Calculated properties

Crystal, Symmetry, Case, Theory, Result
Mo2Ru3Co2, P3m1, "Ni substituting for Co (site 4 of 4), 8.33% Ni", DFT-r2SCAN, a-axis length 2.709 Å; cell length c 29.75 Å; average nearest-neighbor distance at the 12-coordinate dopant site 2.610 Å; relative change in volume per atom -0.049 %
rhombohedral ordered In0.2Al0.8P0.8Sb0.2, "R3m, No. 160", "In_Al^0 (site 4 of 4), supercell of 40 atoms", r2SCAN+D3(BJ)-ATM, calculated largest energy gap near the Fermi level 0.589 eV; calculated energy gap between occupied and unoccupied states 0.589 eV